Computed values

PBEsol+DMFT run on Mn2SiMoC4 in P3m1 finished: long-time d-shell moment in the paramagnet (maximum over sites) = 2.055 μB, highest instantaneous on-site magnetic moment of the d electrons = 2.657 μB
hybrid DFT (HSE06) run on MgYAuGa intermetallic in F-43m, -1% uniaxial strain parallel to [110] finished: min. optical phonon freq. at Γ (imag. as negative) = 81.02 cm-1
DFT (r2SCAN) run on Cd2Zn3Se4Te in Imm2 (remark: doubtful) finished: hole effective mass (harmonic mean over directions) = 0.297 m_0
HSE12s run on SnPbSi in Imm2 finished: volume per atom = 31.1 Å³/atom
EV93 run on TiCr2 in Fd-3m finished: density of states within about 0.2 eV of the Fermi energy = 0.521 states/eV per atom
EAM (force field) run on PtPd2Au in P4/mmm finished: volume per atom = 15.2 Å³/atom
AM05 run on LaCu2Ga3 intermetallic in P6/mmm finished: compression modulus = 105 GPa
GFN1-xTB (tight binding) run on rutile titanium(IV) oxide finished: min. optical phonon freq. at Γ (imag. as negative) = -174.8 cm-1
WC run on AgGaSeTe in Cc (remark: doubtful: the gap is so narrow that the bands may be inverted) finished: hole effective mass (harmonic mean over directions) = 0.072 m_0
hybrid DFT (HSE06) run on Sb4SeTe5 in C2/m finished: density of states within about 0.2 eV of the Fermi energy = 0.111 states/eV per atom
v2-sregTM run on V2Cu3Zn intermetallic in P4/mmm finished: calculated band gap E_g = 0.00 eV
mBEEF run on Ca2CuPtN in P4/mmm finished: formation energy per atom = -0.64 eV/atom